Calculated properties

crystal & case & method & remark & result \\
\hline
otherwise hydrogen-terminated 4H-SiC(000$\bar{1}$) surface with steps one bilayer high & reaction F* + H* → HF(g) (recombinative desorption) at an atom of a step's edge and the lower terrace's nearest (Si-F and C-H), A = 2.62 nm² per surface cell & r2SCAN+rVV10 & a state with two lone dangling bonds may have a lower, spin-polarized form & change in the reaction energy on including ZPE, with the products fully separated -0.15 eV \\
Si(100)-(2×1) slab fully F-capped at the dimers, one F per dimer atom & etch step (*Si)2(*SiF)Si• + HF(g) → (*Si)2(*SiF)SiF + H(g) (the dangling bond taking F from HF), surface area of 1.18 nm² per cell & r2SCAN+rVV10 & - & reaction ZPE change, ΔZPE_rxn (separated products minus separated reactants) -0.18 eV \\
otherwise clean Si0.5Ge0.5(001)-2×1, strained to the lattice of Si (−2.0%) & reaction GeH2* → GeH* + H* (decomposition of an adsorbed fragment; the group's H moves to a surface Ge atom that is bonded to its site) bridging neighbouring atoms of two dimers in one row (Si and Si), 2.36 nm² cell & r2SCAN+rVV10 & a state with two lone dangling bonds may have a lower, spin-polarized form; one random arrangement of the alloy; other bonds change too & ZPE correction to the reaction energy -0.03 eV \\
LaF$_3$(0001) surface & ligand transfer F* + Hacac → acac* + HF, which hands acac to a top La atom (originally bonded to 9 F), surface area of 1.33 nm² per cell & r2SCAN+rVV10 & other bonds change too; the product has a lower form & reaction ZPE change, ΔZPE_rxn (separated products minus separated reactants) -0.06 eV \\
α-cristobalite SiO2(101) with 4.9 single silanols per nm² & etch step (*O)2SiF2 + HCl(g) + H2O(g) → (*O)SiClF2 + *OH + H2O(g) (HCl breaking the Si-O back bond, with H2O as the proton's relay; once the site has reacted with 1 HF), 1.63 nm² cell & r2SCAN+rVV10 & - & reaction ZPE change, ΔZPE_rxn (separated products minus separated reactants) 0.13 eV \\
hydroxylated α-Al2O3(0001), with 15.3 bridging OH per nm² & reaction O-H* + O-MoCl4* → (O)2MoCl3* + HCl (later ligand exchange; following O-H* + MoCl5 → O-MoCl4* + HCl; the grafted Mo is bonded to one O of the surface), 1.37 nm² cell & r2SCAN+rVV10 & other bonds change too & change in the reaction energy on including ZPE, with the products fully separated -0.16 eV \\
otherwise hydrogen-covered germanium (001)-(2×1) surface & reaction Br* + H* → HBr(g) (recombinative desorption) at neighbouring atoms of two dimers in one row (Ge-Br and Ge-H), A = 2.56 nm² per surface cell & r2SCAN+rVV10 & - & change in the reaction energy on including ZPE, with the products fully separated -0.07 eV \\
clean GaAs(111)A-(2×2) surface & reaction CBr4(g) → CBr3* + Br* (dissociative adsorption; CBr3 goes to the As atom and Br to the Ga atom) at two bonded surface atoms (bare Ga and bare As), A = 1.66 nm² per surface cell & r2SCAN+rVV10 & other bonds change too & ZPE(product) − ZPE(separated reactants) -0.01 eV \\